HSE06 gives Zn3PtSr2 (R-3m) a lowest Γ-point phonon frequency excluding acoustic modes (imaginary reported as negative) of 45.19 1/cm.
LDA gives VCo3S4 (P-43m) (remark: without LO-TO splitting) a highest optical phonon frequency at Γ of 488 1/cm.
rVV10 predicts that Sn4S6TeSe (P1) has a heat of formation of -0.4 eV per atom.
PET-OMat-S (machine-learned potential) predicts that YInSe2 (R-3m) has a lowest Γ-point phonon frequency excluding acoustic modes (imaginary reported as negative) of 43.95 1/cm.